Calculated properties

Mg$_{3}$Pd$_{2}$AuGa$_{3}$ [P$\bar{6}$2m] by r²SCAN -> ⟨q$_{Bader}$⟩(Mg) 1.60 e, ⟨q$_{Bader}$⟩(Pd) -1.56 e, ⟨q$_{Bader}$⟩(Au) -1.43 e, ⟨q$_{Bader}$⟩(Ga) -0.08 e
La$_{3}$Ag$_{2}$Al$_{9}$ [Immm] by r²SCAN -> distance between the nearest silver and aluminum atoms 2.63 Å, shortest Al–Al distance 2.70 Å, distance between the nearest lanthanum and aluminum atoms 3.24 Å
Fr3BeH5 [I4/mcm] by r²SCAN -> cell volume per atom 23.1 A^3/atom
Sc$_{5}$Rh$_{3}$ [P6$_{3}$/mcm] by r²SCAN -> spectral width of the hyperbolic regime 0.00 eV, average interband ε₂ between 800 and 2500 nm 44
TlIn$_{2}$Br$_{2}$Cl [I4/mmm] by r2SCAN+rVV10 shifted to the HSE06 gap -> calculated E$_{onset}$ − E$_{g}$ 0.02 eV, direct absorption onset at α = 10 μm⁻¹ 2.82 eV, coefficient of direct absorption for 589 nm light 4.4 per μm, ideal PCE at 0.5 μm absorber thickness (direct transitions only) 27.8 %
MgNi2O4 [I41/amd] by r2SCAN+U -> net spin moment 0.29 Bohr magnetons per atom
Li4AgCrCl8 [Cmmm] by r2SCAN+U -> electron mass parallel to the a-axis 2.5 m_0, electron effective mass along the c axis 4.1 m_0
Sr2Cu12Zn5 [R-3m] by r²SCAN -> cell volume per atom 14.8 A^3/atom
MgSnO$_{3}$ [Pnma] by r²SCAN -> electron density-of-states effective mass 0.31 m_0, electron effective density of states (Nc) at 300 K 4.4e+18 per cm³, E$_{CB2}$ − E$_{CB1}$ 2.61 eV, effective mass (holes) 3.9 m_0, hole DOS effective mass 12 m_0, VB effective density of states at 300 K 1.1e+21 per cm³
C$_{6}$H$_{4}$Br$_{2}$S [P2$_{1}$/c] by r2SCAN+rVV10 -> convex hull distance ΔE$_{hull}$ 248 meV/atom, cohesive energy per atom 4.63 eV/atom, volumetric mass density 2.46 g cm⁻³
VNiAl$_{2}$ [P4/mmm] by r²SCAN -> occupation n_3d per V atom 4.0, occupied V 3d band centre relative to E$_{F}$ -1.75 eV, occupation n_3d per Ni atom 9.0, occupied Ni 3d band centre relative to E$_{F}$ -2.51 eV, occupation n_3p per Al atom 2.4, occupied Al 3p band centre relative to E$_{F}$ -4.09 eV
MgHgS$_{2}$ [R3m] by r²SCAN -> effective mass of electrons 0.16 m_0